Relaxed structures from a DFT study of interstitial H near the interface of HfO2 on GaN(0001)

They can include metastable forms and reference structures, such as a clean host or a free molecule. Learned potentials proposed many of the starting structures, and made any amorphous part.

A periodic cell (Ga75H5Hf36N75O73, charge -1), relaxed in r2SCAN:
264
Lattice="11.4785 0 0 -0.4415 11.47 0 0.3635 -0.1144 23.3649" pbc="T T T"
N 6.715 0.417 0.073
N 8.94 2.595 0.051
N 5.779 3.368 0.072
N 2.568 3.965 0.095
N 10.978 4.715 0.116
N 4.903 6.364 0.085
N 1.837 7.019 0.105
N 10.249 7.872 0.076
N 1 10.248 0.091
N 0.576 1.574 0.156
N 8.011 5.629 0.245
N 6.996 8.63 0.184
N 4.165 9.345 0.187
N 9.331 10.929 0.305
N 3.669 0.971 0.365
Ga 4.37 4.559 0.721
Ga 0.559 8.425 0.688
Ga 8.811 9.082 0.701
Ga 8.48 0.841 0.777
Ga 10.73 2.895 0.79
Ga 7.547 3.785 0.779
Ga 1.263 5.256 0.779
Ga 9.836 6.103 0.805
Ga 5.837 10.073 0.833
Ga 2.797 10.587 0.767
Ga 5.392 1.619 0.875
Ga 2.245 2.196 0.894
Ga 6.636 6.853 0.934
Ga 3.563 7.598 0.858
Ga -0.334 11.375 0.981
N 8.463 0.758 2.739
N 10.673 2.973 2.746
N 7.577 3.816 2.748
N 4.439 4.569 2.715
N 1.358 5.31 2.727
N 9.782 6.095 2.746
N 0.517 8.384 2.673
N 8.868 9.143 2.685
N 5.375 1.538 2.804
N 2.264 2.256 2.827
N 6.675 6.848 2.836
N 3.6 7.617 2.775
N 5.823 9.973 2.784
N 2.722 10.659 2.756
N -0.373 11.398 2.874
Ga 10.215 7.9 3.347
Ga 6.709 0.268 3.426
Ga 3.601 0.973 3.412
Ga 8.901 2.529 3.404
Ga 5.796 3.336 3.4
Ga 2.683 4.064 3.422
Ga 11.082 4.776 3.375
Ga 8.041 5.59 3.445
Ga 4.896 6.33 3.424
Ga 1.814 7.1 3.365
Ga 7.13 8.662 3.404
Ga 4.056 9.411 3.398
Ga 0.976 10.112 3.445
Ga 9.305 10.907 3.405
Ga 0.5 1.734 3.46
N 11.074 4.723 5.295
N 1.895 7.125 5.285
N 10.158 7.939 5.274
N 6.695 0.238 5.368
N 3.592 0.985 5.361
N 0.499 1.726 5.399
N 8.883 2.514 5.366
N 5.803 3.314 5.353
N 2.677 4.084 5.377
N 8.058 5.601 5.393
N 4.937 6.347 5.369
N 7.115 8.651 5.36
N 4.051 9.413 5.355
N 0.942 10.107 5.394
N 9.314 10.937 5.359
Ga 8.454 0.737 6.013
Ga 5.364 1.513 5.966
Ga 2.266 2.281 5.981
Ga 10.654 3.01 6.013
Ga 7.585 3.821 5.994
Ga 4.454 4.575 5.989
Ga 1.289 5.406 6.036
Ga 9.903 6.131 6.04
Ga 6.707 6.859 6.005
Ga 3.603 7.626 5.979
Ga 0.464 8.254 6.045
Ga 8.878 9.156 6.002
Ga 5.802 9.921 5.999
Ga 2.7 10.657 5.994
Ga 11.099 11.4 5.996
H 0.05 6.594 6.669
N 5.381 1.488 7.911
N 2.279 2.257 7.934
N 4.491 4.564 7.939
N 2.717 10.675 7.948
N 11.53 -0.013 7.957
N 8.463 0.719 7.971
N 10.667 3.047 8.001
N 7.577 3.789 7.952
N 1.408 5.296 8.037
N 9.723 6.085 8.037
N 6.662 6.872 7.974
N 3.567 7.62 7.956
N 0.49 8.423 8.037
N 8.889 9.15 7.975
N 5.798 9.907 7.953
Ga 3.618 0.992 8.535
Ga 5.805 3.267 8.531
Ga 6.687 0.211 8.584
Ga 0.526 1.754 8.592
Ga 8.892 2.504 8.58
Ga 2.739 4.029 8.563
Ga 11.09 4.854 8.641
Ga 7.974 5.585 8.603
Ga 4.892 6.352 8.59
Ga 1.801 7.113 8.611
Ga 7.125 8.656 8.631
Ga 4.036 9.4 8.59
Ga 0.94 10.198 8.582
Ga 9.351 10.919 8.637
Ga 10.194 7.87 8.652
N 6.695 0.198 10.536
N 3.641 1.001 10.466
N 5.809 3.247 10.463
N 2.77 4.023 10.508
N 0.931 10.206 10.525
N 0.56 1.764 10.58
N 8.889 2.479 10.562
N 7.956 5.579 10.561
N 4.869 6.352 10.568
N 1.79 7.115 10.614
N 10.173 7.88 10.627
N 7.11 8.676 10.593
N 4.025 9.411 10.554
N 9.372 10.93 10.612
N 11.096 4.855 10.673
Ga 2.368 2.258 11.135
Ga 10.669 3.029 11.08
Ga 7.54 3.774 11.06
Ga 4.527 4.523 11.128
Ga 1.466 5.271 11.138
Ga 6.655 6.894 11.149
Ga 0.458 8.45 11.123
Ga 2.704 10.714 11.089
Ga 8.437 0.666 11.169
Ga 5.391 1.488 11.162
Ga 3.557 7.653 11.194
Ga 11.571 -0.02 11.264
Ga 9.687 6.116 11.305
Ga 5.765 9.937 11.269
Ga 8.869 9.157 11.357
O 10.592 2.799 12.938
O 7.504 3.663 12.932
H 8.831 9.258 12.909
O 2.502 11.026 12.875
O 5.365 1.282 12.969
O 2.511 2.379 13.034
O 4.817 4.226 12.957
O 2.072 5.26 12.958
O 6.403 6.906 12.996
O 0.618 8.632 13.008
O 0.325 0.083 13.142
O 8.301 0.608 13.1
O 9.225 6.226 13.086
O 3.384 7.874 13.087
O 5.63 9.93 13.134
Hf 8.811 2.467 13.909
Hf 1.534 7.046 13.883
Hf 0.697 1.934 13.988
Hf 6.456 5.108 14.09
Hf 3.915 0.832 14.169
Hf 5.134 8.044 14.184
Hf 3.359 4.352 14.347
Hf 1.228 10.197 14.341
O 4.708 6.037 14.623
Hf 6.877 11.085 14.63
O 11.437 5.984 14.68
Hf 9.429 6.186 15.019
O 6.814 9.008 14.977
O 8.946 4.104 15.064
O 1.872 0.811 15.167
O 1.487 3.415 15.204
O 3.081 10.452 15.176
O 10.459 1.844 15.374
O 2.417 5.92 15.429
O 5.564 0.395 15.547
O 7.748 1.705 15.524
O 3.981 2.539 15.463
O 1.457 8.275 15.481
O 7.435 6.33 15.585
O 6.038 4.101 15.778
O 11.325 10.159 15.805
O 8.548 10.727 15.866
O 4.298 8.386 16.12
O 9.694 7.944 16.231
Hf 0.698 4.951 16.327
Hf 10.714 0.181 16.673
Hf 6.006 2.229 16.699
Hf 7.833 8.846 16.654
Hf 9.368 3.14 16.914
O 9.991 5.258 16.86
Hf 4.196 10.399 16.858
Hf 2.516 2.217 17.047
Hf 2.985 7.137 16.998
O 6.242 10.179 17.13
Hf -0.005 8.593 17.186
O 4.657 5.862 17.305
O 2.428 4.355 17.367
Hf 6.682 5.465 17.426
O 0.716 6.596 17.522
O 0.844 1.193 17.556
O 7.537 3.453 17.594
O 11.395 3.591 17.6
O 3.553 0.522 17.708
O 6.895 7.514 17.91
O 2.057 8.913 17.861
O 9.798 1.43 18.045
O 4.43 2.839 18.103
O 10.645 10.21 18.199
O 6.119 0.929 18.346
O 8.207 9.591 18.659
Hf 3.829 4.74 18.799
O 8.425 5.808 18.805
O 4.433 9.84 18.846
Hf 10.403 5.633 18.859
O 3.076 6.733 19.059
O 10.414 7.667 19.11
Hf 11.529 2.263 19.194
Hf 6.387 10.581 19.161
O 2.137 2.705 19.314
O 5.867 4.863 19.256
Hf 4.322 1.162 19.625
O 10.064 3.725 19.622
Hf 7.929 7.599 19.706
Hf 2.856 8.943 19.712
Hf 9.648 10.494 19.951
O 11.399 0.578 20.325
O 8.359 0.183 20.431
O 6.447 8.93 20.432
O 2.354 10.736 20.353
O 5.711 0.071 20.739
O 5.54 2.521 20.694
O 1.364 5.119 20.69
O 1.345 7.901 20.821
O 3.896 4.709 20.952
O 9.041 8.764 21.002
O 10.065 5.909 21.056
O 4.001 7.925 21.111
Hf 6.147 4.429 21.174
O 6.907 6.469 21.161
O 11.176 9.874 21.23
O 2.96 1.499 21.332
O 11.669 2.869 21.279
O 7.922 3.436 21.257
Hf 10.84 7.846 21.297
Hf 2.137 3.351 21.433
Hf 2.63 6.445 21.401
Hf 7.088 1.355 21.501
Hf 1.447 -0.046 21.625
Hf 9.981 3.932 21.664
Hf 5.786 8.027 22.05
H 8.262 5.752 22.62
H 3.989 0.959 22.712
H 9.799 10.831 22.659

A periodic cell (Ga75H5Hf36N75O73, charge -1), relaxed in r2SCAN:
264
Lattice="11.4785 0 0 -0.4415 11.47 0 0.3635 -0.1144 23.3649" pbc="T T T"
N 8.91 2.579 0.005
N 6.72 0.407 0.075
N 0.569 1.572 0.111
N 5.769 3.366 0.065
N 2.556 3.973 0.072
N 10.963 4.718 0.087
N 4.894 6.361 0.097
N 1.833 7.046 0.089
N 10.25 7.861 0.1
N 0.995 10.253 0.113
N 7.004 8.625 0.205
N 4.17 9.333 0.201
N 3.685 0.948 0.314
N 8.012 5.63 0.27
N 9.335 10.918 0.335
Ga 4.351 4.551 0.737
Ga 0.554 8.434 0.708
Ga 8.82 9.069 0.738
Ga 8.48 0.831 0.78
Ga 2.259 2.177 0.837
Ga 10.708 2.892 0.752
Ga 7.54 3.778 0.771
Ga 1.251 5.276 0.753
Ga 9.843 6.087 0.848
Ga 5.842 10.069 0.843
Ga 2.801 10.579 0.762
Ga 5.392 1.61 0.866
Ga 6.628 6.847 0.945
Ga 3.552 7.589 0.875
Ga -0.33 11.399 1.002
N 8.458 0.739 2.745
N 2.324 2.192 2.74
N 10.591 2.969 2.679
N 7.548 3.808 2.743
N 4.397 4.553 2.728
N 1.367 5.399 2.669
N 0.507 8.414 2.705
N 8.889 9.126 2.732
N 5.391 1.525 2.796
N 9.804 6.066 2.794
N 6.663 6.839 2.849
N 3.589 7.616 2.803
N 5.828 9.961 2.796
N 2.738 10.642 2.752
N 0.077 -0.013 2.894
Ga 6.714 0.258 3.427
Ga 3.62 0.957 3.386
Ga 8.877 2.522 3.384
Ga 5.766 3.333 3.389
Ga 2.571 4.019 3.423
Ga 11.172 4.708 3.434
Ga 8.037 5.573 3.424
Ga 4.874 6.305 3.423
Ga 1.797 7.122 3.377
Ga 10.23 7.868 3.384
Ga 7.134 8.651 3.412
Ga 4.061 9.402 3.402
Ga 0.972 10.163 3.423
Ga 9.329 10.917 3.409
Ga 0.527 1.869 3.48
H 0.928 3.548 4.081
N 3.599 0.985 5.349
N 6.701 0.234 5.374
N 0.486 1.713 5.449
N 8.905 2.523 5.362
N 5.814 3.304 5.351
N 2.75 4.07 5.412
N 11.053 4.847 5.431
N 8.002 5.592 5.383
N 4.911 6.354 5.376
N 1.81 7.1 5.354
N 10.209 7.888 5.362
N 7.128 8.644 5.372
N 4.045 9.397 5.365
N 0.953 10.144 5.385
N 9.318 10.918 5.37
Ga 8.466 0.738 6.009
Ga 5.367 1.51 5.964
Ga 2.267 2.271 5.98
Ga 10.67 3.041 6.032
Ga 7.582 3.799 5.99
Ga 4.495 4.572 6.006
Ga 1.372 5.313 6.006
Ga 9.761 6.116 6.029
Ga 6.673 6.868 6.006
Ga 3.574 7.617 5.995
Ga 0.493 8.367 6.014
Ga 8.887 9.148 6.022
Ga 5.806 9.916 6.001
Ga 2.718 10.672 5.991
Ga 11.088 11.412 6.01
N 5.382 1.492 7.912
N 2.279 2.264 7.939
N 2.714 10.673 7.946
N 11.529 -0.032 7.973
N 8.465 0.722 7.971
N 10.667 3.043 8.021
N 7.586 3.796 7.952
N 4.499 4.572 7.957
N 1.378 5.33 7.99
N 9.763 6.109 8.002
N 6.671 6.875 7.977
N 3.574 7.622 7.967
N 0.481 8.375 7.984
N 8.886 9.155 7.99
N 5.8 9.909 7.956
Ga 3.616 0.997 8.538
Ga 5.809 3.27 8.54
Ga 2.73 4.045 8.546
Ga 6.688 0.215 8.586
Ga 0.529 1.744 8.594
Ga 8.891 2.502 8.588
Ga 11.088 4.847 8.639
Ga 7.994 5.593 8.594
Ga 4.903 6.356 8.604
Ga 1.814 7.115 8.613
Ga 7.122 8.66 8.64
Ga 4.04 9.406 8.595
Ga 0.939 10.175 8.57
Ga 10.189 7.883 8.659
Ga 9.347 10.925 8.65
N 6.696 0.201 10.538
N 3.642 1.004 10.466
N 5.812 3.251 10.47
N 2.763 4.035 10.491
N 7.971 5.585 10.55
N 0.933 10.194 10.51
N 0.561 1.762 10.579
N 8.887 2.481 10.565
N 4.875 6.357 10.576
N 1.793 7.117 10.606
N 10.178 7.882 10.625
N 7.112 8.679 10.599
N 4.027 9.415 10.556
N 9.37 10.932 10.621
N 11.099 4.859 10.665
Ga 2.368 2.264 11.129
Ga 10.669 3.028 11.077
Ga 7.544 3.78 11.064
Ga 4.524 4.527 11.13
Ga 1.466 5.276 11.144
Ga 0.461 8.448 11.133
Ga 2.704 10.716 11.09
Ga 8.436 0.67 11.181
Ga 5.391 1.49 11.167
Ga 6.663 6.896 11.155
Ga 3.561 7.658 11.199
Ga 11.575 -0.022 11.261
Ga 9.694 6.118 11.313
Ga 5.766 9.941 11.277
Ga 8.871 9.16 11.364
O 10.59 2.807 12.933
O 7.51 3.674 12.934
H 8.842 9.249 12.915
O 2.503 11.026 12.874
O 5.362 1.286 12.972
O 2.512 2.381 13.024
O 4.814 4.231 12.957
O 2.076 5.27 12.955
O 6.412 6.909 12.999
O 0.618 8.635 13.008
O 0.328 0.084 13.133
O 8.299 0.614 13.109
O 9.233 6.233 13.09
O 3.386 7.879 13.086
O 5.632 9.931 13.138
Hf 8.814 2.471 13.918
Hf 1.536 7.051 13.89
Hf 0.696 1.939 13.983
Hf 6.458 5.112 14.097
Hf 3.912 0.839 14.173
Hf 5.137 8.049 14.189
Hf 1.228 10.203 14.347
Hf 3.362 4.356 14.357
O 4.713 6.045 14.623
Hf 6.88 11.09 14.648
O 11.439 5.99 14.679
Hf 9.434 6.189 15.027
O 6.815 9.01 14.984
O 8.947 4.112 15.07
O 1.865 0.815 15.162
O 1.49 3.428 15.18
O 3.079 10.464 15.181
O 10.459 1.842 15.365
O 2.422 5.931 15.426
O 7.75 1.713 15.533
O 3.973 2.543 15.468
O 1.461 8.284 15.483
O 5.563 0.405 15.552
O 7.439 6.335 15.592
O 6.03 4.106 15.78
O 11.32 10.158 15.802
O 8.547 10.727 15.869
O 4.298 8.396 16.121
O 9.694 7.943 16.243
Hf 0.703 4.951 16.324
Hf 10.717 0.185 16.673
Hf 6.005 2.238 16.709
Hf 7.831 8.847 16.666
Hf 9.37 3.147 16.922
O 10.008 5.256 16.867
Hf 4.197 10.408 16.864
Hf 2.984 7.146 17.002
Hf 2.506 2.223 17.062
O 6.244 10.19 17.131
Hf -0.002 8.602 17.197
O 2.442 4.368 17.348
O 4.658 5.877 17.305
Hf 6.681 5.479 17.435
O 11.42 3.547 17.545
O 0.717 6.6 17.521
O 0.851 1.167 17.561
O 7.536 3.469 17.597
O 3.557 0.533 17.715
O 6.878 7.53 17.921
O 2.061 8.926 17.863
O 9.792 1.433 18.041
O 4.428 2.844 18.113
O 10.639 10.218 18.198
O 6.132 0.94 18.349
O 8.206 9.593 18.669
Hf 3.831 4.748 18.796
O 8.43 5.845 18.791
Hf 10.41 5.679 18.857
O 4.437 9.863 18.854
O 3.071 6.74 19.059
O 10.446 7.703 19.114
Hf 11.523 2.268 19.182
Hf 6.394 10.593 19.169
O 2.106 2.744 19.291
O 5.865 4.878 19.261
Hf 4.34 1.162 19.636
O 10.073 3.757 19.58
Hf 7.914 7.61 19.725
Hf 2.859 8.955 19.718
Hf 9.654 10.499 19.957
O 11.415 0.578 20.311
O 8.373 0.195 20.434
O 2.372 10.738 20.386
O 6.445 8.947 20.452
O 5.73 0.084 20.748
O 5.552 2.526 20.696
O 1.339 5.145 20.698
O 1.345 7.922 20.82
O 3.881 4.715 20.94
O 10.044 5.935 21.041
O 9.043 8.765 21.008
O 4.006 7.932 21.108
O 7.92 3.47 21.239
Hf 6.133 4.438 21.186
O 6.898 6.476 21.171
O 2.952 1.526 21.298
O 11.647 2.877 21.256
Hf 10.843 7.857 21.319
O 11.166 9.888 21.258
Hf 2.115 3.37 21.424
Hf 2.626 6.459 21.397
Hf 7.112 1.374 21.513
Hf 1.443 -0.031 21.637
Hf 9.974 3.954 21.64
Hf 5.78 8.034 22.068
H 8.283 5.763 22.645
H 4.043 0.908 22.66
H 9.809 10.799 22.689

A periodic cell (Ga75H5Hf36N75O73, charge -1), relaxed in r2SCAN:
264
Lattice="11.4785 0 0 -0.4415 11.47 0 0.3635 -0.1144 23.3649" pbc="T T T"
N 8.935 2.582 0.047
N 5.795 3.334 0.01
N 6.714 0.41 0.078
N 2.55 3.969 0.068
N 10.936 4.713 0.097
N 4.882 6.367 0.059
N 1.815 7.021 0.094
N 10.242 7.864 0.104
N 0.99 10.241 0.114
N 0.566 1.578 0.174
N 6.99 8.619 0.209
N 4.164 9.365 0.157
N 7.983 5.631 0.269
N 9.323 10.911 0.333
N 3.654 0.984 0.366
Ga 4.375 4.537 0.671
Ga 0.553 8.414 0.731
Ga 8.804 9.063 0.74
Ga 8.476 0.831 0.781
Ga 10.716 2.899 0.798
Ga 7.543 3.773 0.767
Ga 1.227 5.254 0.754
Ga 9.81 6.096 0.826
Ga 3.541 7.615 0.837
Ga 5.834 10.072 0.835
Ga 2.794 10.597 0.765
Ga 5.387 1.609 0.87
Ga 2.234 2.216 0.913
Ga 6.592 6.845 0.962
Ga -0.341 11.377 0.994
N 4.496 4.503 2.614
N 8.466 0.749 2.749
N 7.582 3.797 2.74
N 1.266 5.295 2.675
N 3.582 7.701 2.729
N 0.527 8.361 2.723
N 8.872 9.117 2.734
N 5.379 1.517 2.8
N 2.267 2.3 2.843
N 10.661 2.981 2.771
N 9.74 6.094 2.776
N 5.83 9.971 2.789
N 2.718 10.687 2.755
N 6.603 6.833 2.863
N -0.375 11.407 2.889
Ga 6.711 0.259 3.427
Ga 3.591 1.001 3.405
Ga 8.898 2.52 3.406
Ga 5.8 3.316 3.371
Ga 2.716 4.173 3.424
Ga 11.052 4.787 3.389
Ga 7.979 5.585 3.424
Ga 4.75 6.291 3.447
Ga 1.868 7.023 3.419
Ga 10.232 7.877 3.384
Ga 7.108 8.634 3.411
Ga 4.053 9.436 3.385
Ga 0.982 10.115 3.425
Ga 9.306 10.898 3.411
Ga 0.513 1.754 3.459
H 3.125 5.807 4.056
N 5.795 3.305 5.339
N 6.695 0.23 5.374
N 3.595 0.971 5.363
N 0.482 1.748 5.405
N 8.892 2.519 5.375
N 2.687 4.002 5.421
N 11.09 4.809 5.366
N 8.013 5.583 5.383
N 4.944 6.357 5.424
N 1.776 7.132 5.412
N 10.202 7.879 5.361
N 7.127 8.644 5.373
N 4.039 9.39 5.355
N 0.942 10.156 5.387
N 9.315 10.918 5.37
Ga 8.455 0.731 6.013
Ga 5.362 1.507 5.963
Ga 2.262 2.235 6.001
Ga 10.655 3.038 6.029
Ga 7.563 3.799 5.99
Ga 4.458 4.57 5.99
Ga 1.383 5.322 6.006
Ga 9.78 6.094 6.006
Ga 6.688 6.866 6.021
Ga 3.573 7.607 5.999
Ga 0.472 8.385 6.034
Ga 8.881 9.142 6.022
Ga 5.797 9.908 5.998
Ga 2.717 10.657 5.993
Ga 11.083 11.429 5.996
N 5.377 1.487 7.911
N 4.484 4.561 7.946
N 2.71 10.664 7.949
N 11.525 -0.025 7.958
N 8.46 0.716 7.973
N 2.268 2.246 7.954
N 10.664 3.04 8.012
N 7.578 3.791 7.95
N 1.372 5.324 7.99
N 9.772 6.094 7.981
N 6.68 6.87 7.992
N 3.571 7.619 7.975
N 0.469 8.381 8.002
N 8.884 9.15 7.989
N 5.795 9.904 7.955
Ga 3.614 0.986 8.542
Ga 5.8 3.267 8.535
Ga 2.72 4.035 8.544
Ga 6.683 0.21 8.585
Ga 0.521 1.74 8.605
Ga 8.885 2.498 8.584
Ga 11.089 4.84 8.644
Ga 8 5.586 8.591
Ga 4.902 6.347 8.593
Ga 1.809 7.114 8.609
Ga 7.12 8.658 8.643
Ga 4.037 9.399 8.598
Ga 0.932 10.178 8.573
Ga 9.345 10.92 8.645
Ga 10.183 7.874 8.658
N 6.694 0.197 10.537
N 3.64 0.997 10.469
N 5.809 3.247 10.466
N 2.759 4.028 10.49
N 7.974 5.578 10.547
N 0.928 10.193 10.512
N 0.555 1.756 10.585
N 8.887 2.476 10.561
N 4.873 6.349 10.57
N 1.79 7.111 10.605
N 10.174 7.872 10.624
N 7.11 8.676 10.601
N 4.025 9.41 10.559
N 9.37 10.927 10.616
N 11.097 4.852 10.665
Ga 2.365 2.258 11.129
Ga 10.665 3.023 11.082
Ga 7.542 3.774 11.06
Ga 4.521 4.521 11.124
Ga 1.464 5.271 11.143
Ga 6.661 6.889 11.146
Ga 0.458 8.443 11.129
Ga 2.701 10.71 11.091
Ga 8.434 0.664 11.176
Ga 5.39 1.486 11.166
Ga 3.56 7.649 11.195
Ga 11.571 -0.028 11.267
Ga 9.693 6.111 11.316
Ga 5.763 9.937 11.277
Ga 8.869 9.154 11.362
O 10.591 2.801 12.936
O 7.513 3.668 12.93
H 8.848 9.245 12.913
O 2.501 11.02 12.875
O 5.364 1.281 12.971
O 2.51 2.376 13.023
O 4.815 4.225 12.951
O 2.075 5.262 12.953
O 6.412 6.905 12.991
O 0.618 8.628 13.006
O 0.326 0.077 13.138
O 8.302 0.607 13.103
O 9.234 6.224 13.093
O 3.388 7.871 13.084
O 5.631 9.929 13.139
Hf 8.814 2.465 13.917
Hf 1.537 7.044 13.888
Hf 0.698 1.933 13.986
Hf 6.459 5.108 14.089
Hf 3.914 0.831 14.171
Hf 5.14 8.044 14.185
Hf 3.364 4.349 14.35
Hf 1.23 10.194 14.347
O 4.714 6.039 14.617
Hf 6.881 11.086 14.642
O 11.443 5.981 14.681
Hf 9.439 6.179 15.029
O 6.819 9.005 14.981
O 8.957 4.101 15.07
O 1.869 0.808 15.162
O 1.495 3.42 15.185
O 3.081 10.456 15.18
O 10.462 1.835 15.369
O 2.424 5.921 15.427
O 5.564 0.398 15.547
O 7.75 1.701 15.525
O 3.977 2.539 15.46
O 1.465 8.275 15.481
O 7.442 6.324 15.58
O 6.038 4.1 15.772
O 11.324 10.15 15.806
O 8.551 10.726 15.867
O 4.303 8.391 16.116
O 9.696 7.935 16.243
Hf 0.707 4.945 16.329
Hf 10.721 0.177 16.677
Hf 6.009 2.233 16.701
Hf 7.837 8.851 16.662
Hf 9.382 3.138 16.923
O 10.014 5.243 16.871
Hf 4.2 10.404 16.863
Hf 2.989 7.143 16.994
Hf 2.509 2.219 17.053
O 6.245 10.183 17.132
Hf -0.002 8.595 17.201
O 4.666 5.871 17.296
O 2.439 4.362 17.361
Hf 6.69 5.47 17.424
O 11.433 3.535 17.548
O 0.712 6.593 17.527
O 0.858 1.157 17.561
O 7.544 3.459 17.591
O 3.56 0.531 17.705
O 6.894 7.519 17.908
O 2.058 8.916 17.86
O 9.803 1.426 18.048
O 4.439 2.848 18.096
O 10.638 10.21 18.203
O 6.126 0.932 18.341
O 8.205 9.596 18.668
Hf 3.84 4.752 18.792
O 8.438 5.829 18.796
Hf 10.417 5.67 18.864
O 4.431 9.854 18.851
O 3.077 6.735 19.049
O 10.431 7.694 19.118
Hf 11.54 2.254 19.185
O 5.876 4.877 19.249
Hf 6.388 10.59 19.171
O 2.146 2.694 19.292
Hf 4.335 1.18 19.619
O 10.1 3.745 19.588
Hf 7.922 7.606 19.713
Hf 2.858 8.941 19.716
Hf 9.645 10.496 19.961
O 11.409 0.572 20.32
O 8.362 0.189 20.442
O 6.441 8.935 20.436
O 2.34 10.715 20.375
O 5.715 0.087 20.742
O 5.553 2.534 20.668
O 1.365 5.116 20.68
O 1.34 7.898 20.816
O 3.901 4.71 20.939
O 9.038 8.761 21.01
O 10.071 5.918 21.052
O 4.001 7.916 21.105
O 7.945 3.453 21.234
Hf 6.162 4.439 21.168
O 6.914 6.473 21.16
O 2.964 1.496 21.321
O 11.678 2.862 21.269
Hf 10.841 7.854 21.325
O 11.162 9.881 21.26
Hf 2.148 3.351 21.42
Hf 2.626 6.443 21.404
Hf 7.088 1.375 21.514
Hf 1.444 -0.047 21.638
Hf 9.995 3.936 21.647
Hf 5.781 8.032 22.061
H 8.244 5.761 22.645
H 3.971 0.979 22.713
H 9.791 10.79 22.687
